Simulation summary

Calculations on rhombohedral Mg₄Ti₂SiGeO₁₂ in R3 with LDA (remark: doubtful: it includes the strain energy of another functional's geometry) yield an energy of mixing from Mg2TiGeO6 and Mg2TiSiO6 in the R3 structure of 3.095 meV/atom.